{"formula": "tetragonal ZnAg2GeTe4", "sg": "I-4, no. 82", "case": "temperature: 300, bands: hse06, doping: 19", "xc": "Boltzmann transport at a constant relaxation time (r2SCAN's bands fitted to HSE06's, with spin-orbit coupling)", "p-type Seebeck coefficient S (10¹⁹ cm⁻³, 300 K, CRTA) [μV K⁻¹]": 193, "conductivity mass of holes (p = 10¹⁹ cm⁻³, T = 300 K) [m0]": 0.37, "Fermi surface complexity factor at a hole concentration of 10¹⁹ cm⁻³ and 300 K": 1.2, "power factor S²σ at optimal hole doping at 300 K for a relaxation time of 10 fs [μW/(cm K²)]": 4.5, "(S²σ)_max for hole doping along the highest-PF axis (CRTA, τ = 10 fs, T = 300 K) [μW/(cm K²)]": 5.1, "p-type power factor anisotropy at 300 K (best-axis peak over worst-axis value at the same doping)": 1.3}